- V-Re compound VRe [Pm-3m, No. 221]: LAK V/N 14.2 A^3/atom